Simulation summary

At the PBE0-D3(BJ)//ωB97X-D3(BJ) level, the gas-phase ion-pair formation e⁻ + Ir(MeCp)2 → Ir(MeCp)⁺ + MeCp⁻ + e⁻ (remark: not checked against measurements) shows a thermodynamic energy threshold E_thr at 0 K of 9.28 eV.

At the transition-state theory on ωB97M-V//r²SCAN+rVV10 level, the ligand transfer F* + Si(CH3)4 → CH3* + SiF(CH3)3, which hands CH3 to a top Al atom (originally bonded to 2 O and 2 F) on fluorinated α-Al2O3(0001) with 10.2 F/nm² (1.37 nm² slab cell) (remark: r2SCAN+rVV10 missed its lab check on barriers; a higher saddle may lie on the way; the starting site has a lower form) shows a log10 of the rate coefficient in s⁻¹ for crossing the activation barrier from the adsorbed state, 150 °C of 0.5, a log10 of the rate coefficient in s⁻¹ for crossing the activation barrier from the adsorbed state, 250 °C of 2.8 and a log10 of the rate coefficient in s⁻¹ for crossing the activation barrier from the adsorbed state, 350 °C of 4.3.